First-principles data

We ran LAK ΔSCF on r2SCAN geometries on a Zn atom (neighbours O at 1.86, 1.88 and 1.91 Å; nearest metal Zn at 2.74 Å; 2.52 Å from the defect) at an O vacancy (charge +2; the missing O was bonded to 1 In, 1 Ga and 2 Zn; nearest metals Zn at 1.9 Å, Ga at 2.1 Å, Zn at 2.5 Å, In at 3.0 Å and Ga at 3.1 Å) in InGaZnO$_4$ with an amorphous structure (remark: not checked against measurements; a learned potential made the glass; without the cell's charged background, about 0.2 eV higher per unit of positive charge) and found that its Zn 2p BE shift vs. mean Zn BE of the defect-free film is 1.16 eV.

When a Zn atom (with a share of the trapped electrons; neighbours O at 1.98, 2.01 and 2.01 Å; nearest metal Zn at 2.45 Å; 2.57 Å from the defect) at interstitial H (charge -1; as a hydroxyl; nearest metals Zn at 2.3 Å, Zn at 2.5 Å, Zn at 2.6 Å, In at 2.7 Å and Zn at 3.0 Å) in amorphous In-Zn oxide (In:Zn = 1:3) is calculated with r2SCAN ΔSCF (remark: not checked against measurements; a learned potential made the glass; it may ionize in a larger cell; metals trap two of the electrons, and in HSE06 such forms are almost never as stable as charge +1; without the cell's charged background, about 0.2 eV higher per unit of positive charge), the Zn 2p BE shift vs. mean Zn BE of the defect-free film is -0.64 eV.